## Ag3GeS4 in Pmn2_1
PET-MAD-S 1.6 (machine-learned potential) results
min. optical phonon freq. at Γ (imag. as negative): 23.50 1/cm

## Sc2AuIn3 in P3m1
OFR2 results
V/N: 22 A^3/atom

## MgLu2SiSe6 in R-3
r2SCAN+D3(BJ) results
remark: doubtful: it includes the strain energy of another functional's geometry
formation energy: -1.3 eV atom⁻¹

## TiSnS2Se2 in C2/m
r2SCAN-L results
DOS near EF (about ±0.2 eV): 0.201 states/eV per atom

## SrGaSiH in P3m1
PBEsol results
remark: doubtful: two programs disagree under PBEsol
hole effective mass (harmonic mean over directions): 0.406 m₀

## Hf3NbSe8 in P-6m2
r2SCAN+D3(BJ) results
formation energy: -1.3 eV atom⁻¹

## Ti2CoAl4 in Cm
PBEsol+SOC results
DOS near EF (about ±0.2 eV): 0.731 states/eV per atom

## TaTi3Si2 in Fmm2
r2SCAN-L results
DOS near EF (about ±0.2 eV): 0.546 states/eV per atom

## Ca3Mg6BiSb2As3 in P31m
TPSS results
hole effective mass (harmonic mean over directions): 0.251 m₀

## Ir3Rh3Pt2Al8 in Fmm2, Fmm2 order with 43% unlike pairs
MS1 results
remark: doubtful: it includes the strain energy of another functional's geometry
energy difference ΔE with respect to the Fmm2 arrangement having 57% dissimilar-atom pairs: -2.006 meV/atom

## Y2Al3BN6 in R3
PET-OMat-S (machine-learned potential) results
VRH shear modulus G: 42.94 GPa
Young's modulus (Voigt–Reuss–Hill average): 116.0 GPa
elastic constant C11: 246.3 GPa
elastic constant C12: 106.6 GPa
elastic constant C13: 89.24 GPa
elastic constant C33: 146.8 GPa

## Ni2Co3Ru5 in Amm2, Amm2 order with 60% unlike pairs
PBEsol results
cell parameter a: 3.621 Å
unit-cell edge length b: 3.628 Å
c-axis lattice parameter: 18.06 Å
mass per unit volume: 11.19 g/cm^3
average nearest-neighbor distance ⟨dNN⟩: 2.523 Å

## NaHf2N3 in P-3m1
r²SCAN results
electron effective mass m*: 0.65 m₀

## TaNb5P6 in Amm2
PET-OMat-S (machine-learned potential) results
min. optical phonon freq. at Γ (imag. as negative): 109.3 1/cm

## Cr3NiAl4 in P4/mmm
PET-OMat-S (machine-learned potential) results
VRH shear modulus G: 71.69 GPa
Young's modulus (Voigt–Reuss–Hill average): 179.6 GPa
elastic constant C11: 180.4 GPa
elastic constant C12: 81.91 GPa
elastic constant C13: 100.6 GPa
elastic constant C33: 161.8 GPa

## TiMo6 in Fmmm
r²SCAN results
mass per unit volume: 9.437 g/cm^3
average nearest-neighbor distance ⟨dNN⟩: 2.714 Å
cell parameter a: 3.150 Å
unit-cell edge length b: 4.483 Å
c-axis lattice parameter: 31.08 Å
average Ti-site bond length (8 nearest neighbors): 2.738 Å

## chalcopyrite MgGeAs2, at a pressure of 1 GPa
HSE06 results
cell parameter a: 5.928 Å
c-axis lattice parameter: 11.03 Å
mass per unit volume: 4.229 g/cm^3
average nearest-neighbor distance ⟨dNN⟩: 2.468 Å
distance from arsenic to the closest atom in its first coordination shell: 2.424 Å
d_max from As to its first coordination shell: 2.599 Å

## FeOBr in P2/c
BEEF-vdW results
net spin moment: 0.0 μ_B/atom

## TaRu3 in I4/mmm, using the TaAl3 cell parameters
r²SCAN results
elastic constant C13: 139.3 GPa
elastic constant C33: 287.3 GPa
elastic constant C44: 120.5 GPa
Poisson's ratio (Hill): 0.298
longitudinal wave velocity of the polycrystalline aggregate: 5.217 km/s
S-wave velocity of the polycrystalline material: 2.799 km/s

## Hf2Sn3S6Se4 in P3m1
rev-vdW-DF2 results
V/N: 24 A^3/atom

## C7H6As2 in P2_1
rVV10 results
remark: without LO-TO splitting
highest optical phonon frequency at Γ: 3102 1/cm

## cinnabar-type HgSe
evGW@r2SCAN results
E_onset (α = 10 μm⁻¹): 2.895 eV
reflectivity at 589 nm: 30.02 %
real refractive index (589 nm): 3.417
extinction coefficient k at 589 nm: 0.142
real refractive index (193 nm): 1.462
extinction coefficient k at 193 nm: 2.136
measured: HgSe (F-43m): refractive index = 3.46 (at 589 nm)

## SiSe2 in C222_1
rev-vdW-DF2 results
electron effective mass m*: 0.91 m₀

## HfZr2Ru4Ge2Si2 in Immm
PET-OMat-S (machine-learned potential) results
VRH shear modulus G: 64.33 GPa
Young's modulus (Voigt–Reuss–Hill average): 172.5 GPa
Poisson's ratio (Hill): 0.341
longitudinal wave velocity of the polycrystalline aggregate: 5.435 km/s
S-wave velocity of the polycrystalline material: 2.672 km/s
θD from elastic constants: 353.1 K